First-principles data

LiNbO3-type MgTiO3 (R3c), +1% biaxial strain in the (0001) plane by AM05 -> harmonic average of the effective mass of holes over crystal directions 2.031 m_e
sodium lithium manganese hydride (Na2LiMnH6) (P-3m1) by DFT-PBEsol -> Voigt–Reuss–Hill shear modulus 12.28 GPa, VRH Young's modulus 30.14 GPa, elastic stiffness c11 45.60 GPa, elastic stiffness c12 10.50 GPa, elastic stiffness c13 -2.70 GPa, elastic stiffness c33 64.89 GPa